Crystal	Method	Remark	Result
amorphous SnO2–Ga2O3–ZnO (76 mol% SnO2, 11.7 mol% Ga2O3, 12.3 mol% ZnO)	DFT-r2SCAN	a learned potential made the glass	static dielectric constant 14.7
amorphous Si55Ba40Mg5 oxide	DFT-r2SCAN	a learned potential made the glass	static dielectric constant 10.1
amorphous HfO2–TiO2–ZrO2 (45 mol% HfO2, 39 mol% TiO2, 16 mol% ZrO2)	r²SCAN with HSE06's shift	a learned potential made the glass	calculated Tauc gap 4.26 eV; refractive index at 633 nm 2.203
amorphous HfO2–MgO–Al2O3 (76.7 mol% HfO2, 19.7 mol% MgO, 3.6 mol% Al2O3)	DFT-r2SCAN	a learned potential made the glass	static dielectric constant 17.7
amorphous Al2O3–SrO–HfO2 (41.8 mol% Al2O3, 41.1 mol% SrO, 17 mol% HfO2)	r²SCAN with HSE06's shift	a learned potential made the glass	calculated Tauc gap 5.49 eV; refractive index at 633 nm 1.740
amorphous Si21Sb20Te37Se22 (at.%)	r²SCAN with HSE06's shift	a learned potential made the glass	refractive index at 1550 nm 3.043
amorphous Sb35Ge17Se48	r²SCAN with HSE06's shift	a learned potential made the glass; this method failed a lab check: Tauc gap, between like materials	calculated Tauc gap 0.932 eV
amorphous Y2O3–Al2O3–ZrO2–HfO2 (58.8 mol% Y2O3, 9.2 mol% Al2O3, 16.8 mol% ZrO2, 15.1 mol% HfO2)	DFT-r2SCAN	a learned potential made the glass	static dielectric constant 18.3
amorphous Al2O3–SiO2–B2O3 (39.1 mol% Al2O3, 55.1 mol% SiO2, 5.8 mol% B2O3)	r²SCAN with HSE06's shift	a learned potential made the glass	calculated Tauc gap 6.24 eV; refractive index at 633 nm 1.583
amorphous Zr33Si31Ti19Hf17 oxide	DFT-r2SCAN	a learned potential made the glass	static dielectric constant 14.8
amorphous Si91Al9 oxynitride with 60% N	DFT-r2SCAN	a learned potential made the glass	static dielectric constant 7.33
amorphous Sn55Ga25In20 oxide	r²SCAN+rVV10	a learned potential made the glass	density 6.346 g/cm³; Young's modulus 116 GPa; mean coordination of the cations 5.57; mean bond length 2.049 Å; formation energy -1.81 eV/atom
amorphous Al0.59Hf0.26Si0.15ON0.47	DFT-r2SCAN	a learned potential made the glass	static dielectric constant 11.5
amorphous SiO2–ZrO2–Al2O3–BaO (35 mol% SiO2, 27.1 mol% ZrO2, 13 mol% Al2O3, 24.9 mol% BaO)	r²SCAN+rVV10	a learned potential made the glass	density 4.027 g/cm³; Young's modulus 76.5 GPa; mean coordination of the cations 5.39; mean bond length 2.181 Å; formation energy -3.30 eV/atom
amorphous Si0.75Sr0.25O0.43N0.88	r²SCAN with HSE06's shift	a learned potential made the glass	calculated Tauc gap 4.55 eV; refractive index at 633 nm 1.875
amorphous In15Te85	r²SCAN+rVV10	a learned potential made the glass	density 5.760 g/cm³; Young's modulus 20.4 GPa; mean coordination 2.77; mean bond length 2.872 Å; formation energy -0.0405 eV/atom